DFT results

r2SCAN+U gives Pt₅Ni₂O₁₂ (P2/m) a weighted surface energy of the Wulff shape of 0.87 J m⁻², a percentage of total facet area from the dominant form in the equilibrium morphology of 51 %, an equilibrium morphology flatness of 3.18, a crystal elongation from the Wulff construction of 1.05, a sphericity of the Wulff shape of 0.74 and an E_f of a 5 nm nanoparticle of -0.641 eV/atom.

r²SCAN gives V₁₃O₁₆ (I4̄3m) a weighted surface energy of the Wulff shape of 1.24 J m⁻², an equilibrium morphology flatness of 1, a crystal elongation from the Wulff construction of 1 and an E_f of a 5 nm nanoparticle of -2.362 eV/atom.

r2SCAN+rVV10 gives Cs5Y6CuSe12 (P321) a weighted surface energy of the Wulff shape of 0.37 J m⁻², a percentage of total facet area from the dominant form in the equilibrium morphology of 59 %, an equilibrium morphology flatness of 2.66, a crystal elongation from the Wulff construction of 1, a sphericity of the Wulff shape of 0.76 and an E_f of a 5 nm nanoparticle of -1.813 eV/atom.

LDA predicts that In₈Mg (I4/mmm) has a weighted surface energy of the Wulff shape of 0.52 J m⁻², a percentage of total facet area from the dominant form in the equilibrium morphology of 39 %, an equilibrium morphology flatness of 1, a crystal elongation from the Wulff construction of 1.02, a sphericity of the Wulff shape of 0.96 and an E_f of a 5 nm nanoparticle of 0.071 eV/atom.

r²SCAN gives GaBO₃ (C2/c) (remark: with most of the surface rearranged) a weighted surface energy of the Wulff shape of 0.57 J m⁻², a percentage of total facet area from the dominant form in the equilibrium morphology of 39 %, an equilibrium morphology flatness of 1.68, a crystal elongation from the Wulff construction of 1.44, a sphericity of the Wulff shape of 0.83 and an E_f of a 5 nm nanoparticle of -2.189 eV/atom.

r²SCAN gives Hg₃Rh₅Fe₂Mn₂ (I4̄m2) a weighted surface energy of the Wulff shape of 0.75 J m⁻², a percentage of total facet area from the dominant form in the equilibrium morphology of 67 %, an equilibrium morphology flatness of 3.92, a crystal elongation from the Wulff construction of 1, a sphericity of the Wulff shape of 0.68 and an E_f of a 5 nm nanoparticle of -0.082 eV/atom.

r2SCAN+rVV10 predicts that PtGeS (P213) has a weighted surface energy of the Wulff shape of 1.56 J m⁻², a percentage of total facet area from the dominant form in the equilibrium morphology of 49 %, an equilibrium morphology flatness of 1, a crystal elongation from the Wulff construction of 1 and an E_f of a 5 nm nanoparticle of -0.459 eV/atom.

r2SCAN+rVV10 gives Hf₄Sc₁₀CsTe₂₄ (C2/m) a weighted surface energy of the Wulff shape of 0.28 J m⁻², a percentage of total facet area from the dominant form in the equilibrium morphology of 58 %, an equilibrium morphology flatness of 3.1, a crystal elongation from the Wulff construction of 1.07, a sphericity of the Wulff shape of 0.70 and an E_f of a 5 nm nanoparticle of -1.161 eV/atom.

r²SCAN gives Nb₄Hf₂Ba₄O₁₃ (I4/mmm) a weighted surface energy of the Wulff shape of 0.90 J m⁻², a percentage of total facet area from the dominant form in the equilibrium morphology of 52 %, an equilibrium morphology flatness of 2.15, a crystal elongation from the Wulff construction of 1 and an E_f of a 5 nm nanoparticle of -2.982 eV/atom.

r2SCAN+U gives Fe₅LiO₈ (P4₃32) a weighted surface energy of the Wulff shape of 1.38 J m⁻², an equilibrium morphology flatness of 1, a crystal elongation from the Wulff construction of 1 and an E_f of a 5 nm nanoparticle of -1.674 eV/atom.

r²SCAN predicts that TlZr₃C₂Sb (P3m1) has a weighted surface energy of the Wulff shape of 0.67 J m⁻², a percentage of total facet area from the dominant form in the equilibrium morphology of 63 %, an equilibrium morphology flatness of 3.65, a crystal elongation from the Wulff construction of 1 and an E_f of a 5 nm nanoparticle of -0.596 eV/atom.

r2SCAN+rVV10 gives Bi₁₆Te₂₃ (C2/m) a weighted surface energy of the Wulff shape of 0.16 J m⁻², a percentage of total facet area from the dominant form in the equilibrium morphology of 49 %, an equilibrium morphology flatness of 2.91, a crystal elongation from the Wulff construction of 1.14 and an E_f of a 5 nm nanoparticle of -0.120 eV/atom.